With r2SCAN meta-GGA, we obtain for Ti2VMo5 (space group #139) a spectral width of the hyperbolic regime of 0.00 eV and a mean imaginary part of the interband dielectric function from 800 to 2500 nm of 37.